DFT results

PtRh$_2$Nb in P4/mmm, tetragonal by hybrid DFT (HSE06) => electronic density of states near the Fermi level (within about 0.4 eV) 0.459 states/eV per atom
Hf$_2$PbBaO$_6$ in Amm2, orthorhombic, In substituting for Pb (In$_\text{Pb}$), substituted fraction x = 1/4 by DFT-PBEsol => total spin moment per cell 1 μB, maximum local spin moment 0.251 μB
TcV in Pm$\bar{3}$m, cubic, (110) slab, t$_{film}$ = 10.6 Å by HSE12s => theoretical band gap 0.00 eV
CdGePAs in I2$_1$2$_1$2$_1$, orthorhombic by hybrid DFT (HSE06) => heat of formation -0.15 eV atom⁻¹
SnVS$_3$Te in P3m1, trigonal, neutral S interstitial (S$_\text{i}$), 24 atoms/cell by MGGAC => electronic density of states near the Fermi level (within about 0.4 eV) 0.201 states/eV per atom, spin polarisation near the Fermi level 29.48 %, total spin moment per cell 7.812 μB, maximum local spin moment 2.105 μB
FeMnCaSi$_2$ in I$\bar{4}$m2, tetragonal by DFT-PBEsol => electronic density of states near the Fermi level (within about 0.4 eV) 0.636 states/eV per atom, spin polarisation near the Fermi level -29.07 %, Hill-averaged shear modulus G$_H$ 62.47 GPa, E$_{VRH}$ 158.9 GPa, c$_{11}$ 167.9 GPa, c$_{12}$ 91.01 GPa
WV$_3$Zr$_2$ in R$\bar{3}$m, rhombohedral, neutral Zr-on-vanadium antisite (Zr$_\text{V}$), 24 atoms/cell by r2SCAN+D3(BJ)-ATM+SOC => electronic density of states near the Fermi level (within about 0.4 eV) 1.282 states/eV per atom
Hg$_3$Eu in P6$_3$/mmc, hexagonal by MGGAC (remark: not the ground state) => magnetic moment 1.83 Bohr magnetons per atom
NiCu2Zn3 in P-3m1, (10-10) surface, 3.5 Å film by DFT-PBEsol (remark: doubtful) => electronic density of states near the Fermi level (within about 0.2 eV) 0.410 states/eV per atom
HgCs$_2$Br in Cmcm, orthorhombic, (001) slab, t$_{film}$ = 7.7 Å by DFT-PBEsol => electron work function 2.03 eV
HfAgGe2 in P4/nmm, Sn substituting for Ge (next to 4 Ge and 4 Hf), 1 in 16 by MACE-MPA-0 (machine-learned potential) => energy of substitution 0.38 eV
Ga$_2$TaTi$_3$C$_2$ in P3m1, trigonal by DFT-PBEsol => c$_{33}$ 284.5 GPa, c$_{44}$ 124.8 GPa, ν$_{VRH}$ 0.210, longitudinal wave velocity of the polycrystalline aggregate 6.580 km/s, speed of sound (shear waves, polycrystal) 3.985 km/s, Debye temperature from elastic constants 551.2 K
RhMo$_5$Nb$_6$ in C2/m, monoclinic, neutral Mo vacancy (V$_\text{Mo}$) (site 3 of 3), 24 atoms/cell by DFT (r2SCAN) => electronic density of states near the Fermi level (within about 0.4 eV) 0.648 states/eV per atom
Mg3Zn5S7Se in P3m1, neutral Zn vacancy (site 1 of 5), 48-atom cell by vdW-DF2 (remark: doubtful: the moment doesn't fit the electron count, so bands are partly filled on this k-mesh) => total spin moment per cell 1.561 μB, maximum local spin moment 0.227 μB
Y2CoIr2Rh in C2/m by MACE-MPA-0 (machine-learned potential) => bulk modulus B$_0$ 156 GPa
CoMnO$_4$ in Imma, orthorhombic, (110) slab, t$_{film}$ = 4.0 Å by HISS => maximum local spin moment 2.732 μB
SnPbGe3Si in Cm by DFT (r2SCAN) => electronic density of states near the Fermi level (within about 0.4 eV) 0.067 states/eV per atom, mixing energy relative to SnGe$_4$Si and SnPb$_4$Si in the Cm structure 58.36 meV per atom
AuLaSrGe in F$\bar{4}$3m, cubic, neutral N interstitial (N$_\text{i}$), 32-atom supercell, referenced to the pure elements by DFT-PBEsol => formation energy E$_f$ -0.56 eV
RbK2OsO4 in I-4m2, (100) surface, 12.7 Å film by WC => maximum local spin moment 0.651 μB
CoZrHfAs, slab cut parallel to the (100) plane, around 10 Å in thickness, indices relative to the ordered structure's axes, outermost As exchanged for Bi by DFT (r2SCAN) => electron work function 4.07 eV
FeHf$_2$Si$_2$ in C2/m, monoclinic, Al substituting for Si (Al$_\text{Si}$) (next to 1 Fe, 7 Hf and 1 Si), substituted fraction x = 1/12 by rev-vdW-DF2 => electronic density of states near the Fermi level (within about 0.4 eV) 0.571 states/eV per atom
In2Ga2Al3As7 in Cm, Mg substituting for Al (site 3 of 3), 1 in 9 by DFT (r2SCAN) => cell parameter a 7.105 Å, unit-cell parameter b 4.103 Å, unit-cell edge length c 23.69 Å, average nearest-neighbor distance at the 4-coordinate dopant site 2.575 Å, change in average atomic volume 0.676 %
WTa$_4$C$_5$ in C2/m, monoclinic, (100) slab, t$_{film}$ = 4.5 Å by hybrid DFT (HSE06) => theoretical band gap 0.00 eV
PtLa$_2$N$_2$ in I4/mmm, tetragonal, (110) slab, t$_{film}$ = 10.5 Å by r2SCAN+rVV10+SOC => E$_{vac}$ − E$_{CBM}$ 2.74 eV